At the PBE+D3(BJ) level, WVS4 [P-3m1] (-1% biaxial strain in the (0001) plane) shows a magnetic moment of 0.12 Bohr magnetons per atom.
According to PBEsol, CuAlOS [R3m] has a crystallographic density Dx of 4.696 g cm⁻³, an average nearest-neighbor distance ⟨dNN⟩ of 2.139 Å, a length of lattice vector a of 3.155 Å, a lattice parameter c of 17.05 Å and an average Al-site bond length (3 nearest neighbors) of 1.977 Å.